{"compound": "CoN3Sr", "space_group": "C2/m", "system": "at 300 K", "method": "r2SCAN meta-GGA", "percentage contribution of four-phonon processes to the scattering of heat-carrying phonons": 23, "tunnelling contribution as a percentage of thermal conductivity": 8}